Calculated properties

[DFT (PBEsol)] zinc(II) oxide (ZnO) (F-43m, #216) (remark: doubtful: two programs disagree under PBEsol): mean phonon thermal conductivity κph at room temperature, excluding phonon-isotope scattering = 60.66 W/(m K)
[B3LYP+SOC] Pb7S5Se2 (R-3m, #166): calculated bandgap energy = 0.88 eV
[DFT (PBEsol)] ordered Sr0.8Ba0.2S (I4/mmm, #139): incompressibility = 51 GPa
[DFT (PBEsol)] ordered LiIn0.5Ga0.5Se2 (I-4, #82) (remark: without LO-TO splitting): top zone-centre optical mode = 357 cm-1